We ran transition-state theory on HSE06-D3(BJ)//r2SCAN+rVV10 on the reaction Ru(tmm)(CO)3 → RuC7H6O3(NH2)* (in which the surface's Si-N bond parts, with what it took from the surface in brackets; Ru(tmm)(CO)3 = tricarbonyl(trimethylenemethane)ruthenium) on amorphous Si$_3$N$_4$ surface with 4.3 NH$_2$ nm⁻² and 4.3 NH nm⁻² (supercell area 1.16 nm², p$_{gas}$ = 10 Pa) (remark: r2SCAN+rVV10 missed its lab check on sticking probabilities; its edge-sharing tetrahedra may be unusually reactive; one patch of a glass that a learned potential made; the product can fall back, so it assumes a further step that takes 1 s; the slab has a lower form; with estimated vibrations) and found that its log10(net TOF / s⁻¹) at 150 °C, without competing reactions is -13.5, its log10(net TOF / s⁻¹) at 250 °C, without competing reactions is -11.4, its log10(net TOF / s⁻¹) at 350 °C, without competing reactions is -10.2 and its log10(net TOF / s⁻¹) at 450 °C, without competing reactions is -10.6.

When slip by 1/2[1-10] on (111) in TiAl (P4/mmm) is calculated with r²SCAN (remark: not checked against measurements; a lower, probably false magnetic state was set aside), the unstable stacking fault energy γ$_{usf}$ with relaxation only normal to the slip plane is 990 mJ/m² and the fraction of the full slip at which the generalized stacking fault energy peaks, relaxed only along the normal is 0.5.

We ran HISS on a zirconium vacancy (VZr) in HfZrO$_4$ (Pc) (μ$_{tot}$(q = -3) = 1 μB, μ$_{tot}$(q = -4) = 0 μB, q = -4 in a metastable atomic configuration) (remark: one charge is never the lowest (negative U); the host also self-traps holes; from an extrapolated curve; such barriers missed their lab check, and real ones can be far lower) and found that its classical hole-capture energy barrier from the crossing of the configuration-coordinate curves, initial charge -4 is 0.10 eV.

We ran PBEsol ΔSCF on r2SCAN+rVV10 geometries on an O atom (bonded to C, and to Ti of the surface) of intact adsorbed benzaldehyde on bare TiN (100) substrate (at a coverage of 0.86/nm²) (remark: not checked against measurements) and found that its core-level O 1s binding-energy shift (relative to O bonded to C in gaseous benzaldehyde, after adding the adsorbate-free surface's work function) is -3.49 eV.

We ran B2GP-PLYP-D3(BJ)//ωB97X-D3(BJ) on gaseous Ru(C6H6)(chd) (name: (benzene)(1,3-cyclohexadiene)ruthenium) (remark: not checked against measurements) and found that its VIE is 7.13 eV and its adiabatic ionization potential is 6.54 eV.

We ran r²SCAN on Ta (Im$\bar{3}$m) (under equibiaxial tensile strain in the (100) plane, relaxed along the normal) and found that its minimum phonon frequency over q-points commensurate with a small supercell at a biaxial strain of 3.5% (excluding acoustic modes at Γ, imaginary given as negative) is 1.45 THz.

When the reaction Ir(MeCp)(cod)(g) + 28 H2O(g) → Ir(s) + 14 CO2(g) + 75/2 H2(g) (cod: 1,5-cyclooctadiene) is calculated with CCSD(T) with measured sublimation enthalpies, the ΔH$_{rxn}$(298 K) is 12.30 eV.

When an O atom (bonded to 3 In and 1 Ga; 2.69 Å from the defect) at an O vacancy holding two H (charge +2; as one H on metal and a hydroxyl; the missing O was bonded to 1 In and 2 Ga; nearest metals Ga at 1.6 Å, In at 2.1 Å, Ga at 2.7 Å, Ga at 3.0 Å and In at 3.2 Å) in amorphous InGaO_x (In/Ga = 1/1) is calculated with LAK on r2SCAN geometries (remark: such values missed their lab check; a learned potential made the glass; the sign means little, as η is near 1), the ¹⁷O quadrupolar coupling constant C_Q is 2.44 MHz.

We ran RPBE//rev-vdW-DF2 on the surface reaction CH$_3$C(CH$_3$)NCH_ads → CH$_3$C(CH$_3$)NC_ads + H_ads on NiSi(111), Ni/Si termination and found that its E$_{TS}$ − E$_{IS}$, with the adsorbed reactant as initial state is 1.61 eV.

We ran PBE0-D3(BJ) on gaseous Ni(acnac)2 (acnac: 4-methylamino-3-penten-2-onato) (remark: a ground state's spin is unsure) and found that its E$_S$ − E$_T$ is 11.5 kJ mol⁻¹.

When the surface reaction MoCl(ads) + H(ads) → Mo(ads) + HCl(ads) on Mo(110) is calculated with r2SCAN+rVV10//rev-vdW-DF2 (remark: this method puts whole depositions too far uphill), the reaction energy with each species adsorbed separately is 2.36 eV.

We ran r2SCAN+rVV10 on t-phase Hf$_{0.5}$Zr$_{0.5}$O$_2$ (space group P42/nmc) with 6.25 cation% Ce (epitaxial constraint: polar phase (111), biaxial strain -1%, orientation of lowest energy for this phase, 1 SQS, Hf$_{15}$Zr$_{15}$Ce$_2$O$_{64}$) and found that its cell volume per cation is 33.57 Å³ and its in-plane film stress, averaged over the two in-plane directions (tensile > 0) is -1.5 GPa.

When an O atom (bonded to 1 In and 2 Ga at 1.85 to 2.19 Å) (the higher in coupling of 2 such) in a-InGaZnO$_4$ cooled at a rate of 3 × 10¹² K/s (defect-free quenched configuration #5) is calculated with r²SCAN (remark: such values missed their lab check; a learned potential made the glass), the ¹⁷O quadrupolar coupling constant C_Q is 5.68 MHz and the quadrupolar asymmetry parameter η$_Q$ is 0.38.

When the reaction O-H* + SiHCl3 → O-SiHCl2* + HCl on amorphous SiO$_2$ dried to 1.4 free OH per nm², with strained Si atoms exposed (supercell area 1.45 nm², p$_{gas}$ = 10 Pa) is calculated with transition-state theory on optB88-vdW//r2SCAN+rVV10 (remark: r2SCAN+rVV10 missed its lab check on sticking probabilities; a higher saddle may lie on the way; one patch of a glass that a learned potential made; the slab has a lower form; with estimated vibrations), the log10 of the first-order rate constant for reaction of the adsorbed species, in s⁻¹, at 250 °C is 2.4.

When the Ni(CH$_2$CHCH)_ads → Ni_ads + CH$_2$CHCH_ads step on the Al/Ni-terminated NiAl(110) surface is calculated with r2SCAN+rVV10//rev-vdW-DF2 (remark: the same calculation in rev-vdW-DF2 missed its lab check), the E$_{TS}$ − E$_{IS}$, with the adsorbed reactant as initial state is 1.04 eV.

When an O atom (bonded to 1 In, 1 Ga and 2 Zn; 2.78 Å from the defect) at an O vacancy (charge +2; the missing O was bonded to 3 Ga; nearest metals Ga at 2.0 Å, Ga at 2.1 Å, Ga at 2.2 Å, Zn at 2.7 Å and Zn at 3.1 Å) in amorphous phase of In-Ga-Zn-O with 1:2:1 cation stoichiometry is calculated with LAK on r2SCAN geometries (remark: such values missed their lab check; a learned potential made the glass), the ¹⁷O quadrupolar coupling constant C_Q is -3.11 MHz.

We ran LAK on r2SCAN geometries on an O atom (bonded to 1 Ga and 3 Zn; 3.05 Å from the defect) at an O vacancy (charge 0; the missing O was bonded to 4 Zn; nearest metals Zn at 1.7 Å, Zn at 1.9 Å, Zn at 1.9 Å, Zn at 3.0 Å and In at 3.4 Å) in amorphous phase of In-Ga-Zn-O with 1:1:4 cation stoichiometry (remark: such values missed their lab check; a learned potential made the glass) and found that its ¹⁷O quadrupolar coupling constant C_Q is -1.34 MHz.

When the reaction AlH2(iPr-amd)* → AlH2* + iPr-amd* on Cu(111) (iPr-amd: N,N'-diisopropylacetamidinate) is calculated with harmonic transition-state theory on optB88-vdW//rev-vdW-DF2 (remark: the same calculation in rev-vdW-DF2 missed its lab check on barriers; only an estimate, as no saddle converged), the log10(k$_f$/s⁻¹) at 200 °C is -9.3, the log10(k$_f$/s⁻¹) at 300 °C is -5.8, the log10(k$_f$/s⁻¹) at 400 °C is -3.3, the base-10 logarithm of the per-site reverse rate constant in s⁻¹ at 300 °C and unit coverages is 6.1 and the log10 of the probability of reaction per surface impingement from the gas at 300 °C is -8.4.

When Ti(N(CH3)2)3Cp adsorbed on Si/Ti-terminated C54-TiSi2(131) (axes a < b < c) is calculated with optB88-vdW//rev-vdW-DF2 (remark: the same calculation in rev-vdW-DF2 missed its lab check on binding energies; some starts fell apart, so it may be short-lived), the harmonic Gibbs free energy of adsorption at 10 Pa and 200 °C is -0.59 eV, the harmonic Gibbs free energy of adsorption at 10 Pa and 300 °C is -0.26 eV and the harmonic Gibbs free energy of adsorption at 10 Pa and 400 °C is 0.05 eV.

We ran r2SCAN on HSE06 geometries on a carbon divacancy (VC–VC) in zinc-blende SiC (3C polytype, charge +1, spin 1/2, about Cs symmetry, nucleus: C with 4 Si at 1.87 to 1.90 Å, 1.87 Å from the atom with the most spin, mean of 2 alike, the higher in isotropic coupling's size of 2 such) (remark: in a test radical the isotropic part was over 25% off the all-electron value) and found that its ¹³C isotropic hyperfine parameter a$_{iso}$ is 31.4 MHz and its ¹³C anisotropic hyperfine parameter b (A∥ = a + 2b) is 5.89 MHz.

We ran PBEsol ΔSCF on HSE06 geometries on an O atom (bonded to 2 Si at 1.60 to 1.70 Å with an angle of 152°; 2.3 Å from the defect's centre; 1.0 Å into the amorphous SiO2 from the Si/SiO2 interface at the channel's upper face) at interstitial H (charge -1; 0.9 Å into the amorphous SiO2 from the Si/SiO2 interface at the channel's upper face) in a stack of HfO2/SiO2 on Si(001) (remark: atoms' shifts narrowly missed their lab check; one small model of the interface) and found that its O 1s core-level shift relative to the same atom in the defect-free structure is -0.93 eV, its O 1s initial-state shift referenced to the same atom without the defect is -0.90 eV and its O 1s chemical shift due to final-state effects, relative to the same atom in the defect-free system is -0.03 eV.

When the 180° domain boundary on (10$\bar{1}$0) in wurtzite Al$_{0.926}$Sc$_{0.037}$B$_{0.037}$N (zigzag inversion domain boundary (IDB*), single random configuration of 216 sites) is calculated with PBEsol on r2SCAN+rVV10 geometries (remark: not checked against measurements), the areal energy density of the domain wall is 236 mJ/m² and the average activation energy per unit wall area for moving a flat domain wall by one step is 478 mJ/m².

When a freestanding 1.2-nm-diameter nanowire oriented along the [110] direction of RhAl (Pm$\bar{3}$m) (Al$_{18}$Rh$_{18}$ per period, 36 atoms in total) is calculated with PBEsol + non-self-consistent spin-orbit coupling on rescaled r2SCAN geometries (remark: a slightly lower magnetic state may exist), the N(E$_F$) is 0.693 states/(eV atom).

We ran vdW-DF2 on HBr on a distorted clean cubic TaN(100) surface (coverage 0.65 per nm², reacted: split into Br (on Ta) and H (on Ta), 1 Br-H bond opened) (remark: the same calculation in r2SCAN+rVV10 missed its lab check; the clean slab has a lower form in this method; the thin slab distorts; the surface is metastable, as it has a lower form) and found that its ΔE$_{ads}$, reactive, from the gas phase (exothermic < 0) is -2.70 eV.